DFT results

Calculations on the aqueous equilibrium [TaO(OH)3(H2O)2] + C2H4O2 ⇌ [Ta(C2H3O2)(OH)4(H2O)] + H2O (ligand, in any protonation state: acetate) with PBE0-D3(BJ)/SMD//B3LYP-D4 with 12 explicit outer waters (remark: not checked against measurements, and ωB97M-V/SMD's mean absolute error on binding constants is 1.8 log units) yield a log Keq at 25 °C of 3.0. Calculations on the aqueous equilibrium [WO(O2)2(H2O)2] + H2O2 ⇌ [WO(HO2)(H2O2)(O2)(OH)] + H2O (ligand, in any protonation state: peroxide) with r2SCAN-D4/SMD//B3LYP-D4 with 12 explicit outer waters (remark: not checked against measurements, and ωB97M-V/SMD's mean absolute error on binding constants is 1.8 log units) yield a log Keq at 25 °C of -4.4. With DLPNO-CCSD(T)/CBS//B3LYP-D4 plus ωB97M-V/SMD solvation with no outer waters and a literature proton hydration energy, we obtain for the aqueous-phase conversion of [TaCl(OH)4(H2O)] to [TaCl2(OH)3(H2O)] with uptake of Cl⁻ and H⁺ and release of H2O (remark: not checked against measurements, and ωB97M-V/SMD's mean absolute error on binding constants is 8.1 log units) a log Keq at 25 °C of 5.8. With ωB97M-V/SMD//B3LYP-D4 with no outer waters, we obtain for [TaO(OH)3(H2O)2](aq) + C4H4O4 ⇌ [Ta(C4H2O4)(OH)3(H2O)](aq) + 2 H2O (ligand, in any protonation state: maleate) (remark: not checked against measurements, and ωB97M-V/SMD's mean absolute error on binding constants is 8.1 log units) a log Keq at 25 °C of 6.6 and a standard molar Gibbs energy of reaction at 25 °C of -37.6 kJ/mol. Calculations on the reaction of [MoO2(O2)(H2O)2] with H2O2 in water to give [MoO(O2)2(H2O)2] and H2O (ligand, in any protonation state: peroxide) with r2SCAN-D4/SMD//B3LYP-D4 with 12 explicit outer waters (remark: not checked against measurements, and ωB97M-V/SMD's mean absolute error on binding constants is 1.8 log units) yield a log Keq at 25 °C of 5.9. Calculations on the aqueous equilibrium [HfCl(OH)(H2O)6]²⁺ + Cl⁻ + H⁺ ⇌ [HfCl2(H2O)5]²⁺ + 2 H2O with PBE0-D3(BJ)/SMD//B3LYP-D4 with no outer waters and a literature proton hydration energy (remark: not checked against measurements, and ωB97M-V/SMD's mean absolute error on binding constants is 8.1 log units) yield a log Keq at 25 °C of 4.4. With ωB97M-V/SMD//B3LYP-D4 with 12 explicit outer waters plus a DLPNO-CCSD(T) correction found without them, we obtain for the reaction of [Si(OH)4] with C4H6O6 in water to give [Si(C4H5O6)(OH)3] and H2O (ligand, in any protonation state: L-tartrate) (remark: not checked against measurements, and ωB97M-V/SMD's mean absolute error on binding constants is 1.8 log units) a log Keq at 25 °C of 0.5. Calculations on the aqueous-phase conversion of [WO2F(OH)2(H2O)]⁻ to [WO2F2(OH)(H2O)]⁻ by HF with release of H2O with r2SCAN-D4/SMD//B3LYP-D4 with 12 explicit outer waters (remark: not checked against measurements, and ωB97M-V/SMD's mean absolute error on binding constants is 1.8 log units) yield a log Keq at 25 °C of 1.0. With ωB97M-V/C-PCM//B3LYP-D4 with no outer waters, we obtain for the aqueous equilibrium [MoO3(C2H3O2)]⁻ + C2H4O2 ⇌ [MoO3(C2H3O2)(C2H4O2)]⁻ (ligand, in any protonation state: acetate) (remark: not checked against measurements, and ωB97M-V/SMD's mean absolute error on binding constants is 8.1 log units) a log Keq at 25 °C of 0.3. Calculations on the reaction of [Ti(OH)4(H2O)2] with CH2O2 in water to give [TiO(CHO2)(OH)(H2O)3] and H2O (ligand, in any protonation state: formate) with LC-ωPBE-D3(BJ)/SMD//B3LYP-D4 with no outer waters (remark: not checked against measurements, and ωB97M-V/SMD's mean absolute error on binding constants is 8.1 log units) yield a log Keq at 25 °C of 4.3. With PBE0-D3(BJ)/SMD//B3LYP-D4 with 12 explicit outer waters, we obtain for the binding of HCO3⁻ to [Ti(OH)4(H2O)2] in water with uptake of one H⁺ to form [Ti(HCO3)(OH)3(H2O)2] and H2O (ligand, in any protonation state: carbonate) (remark: not checked against measurements, and ωB97M-V/SMD's mean absolute error on binding constants is 1.8 log units) a log Keq at 25 °C of 9.8. With ωB97M-V/SMD//B3LYP-D4 with 12 explicit outer waters plus a DLPNO-CCSD(T) correction found without them, we obtain for the aqueous equilibrium [Hf(OH)4(H2O)2] + CH2O2 ⇌ [Hf(CHO2)(OH)3(H2O)2] + H2O (ligand, in any protonation state: formate) (remark: not checked against measurements, and ωB97M-V/SMD's mean absolute error on binding constants is 1.8 log units) a log Keq at 25 °C of 4.9.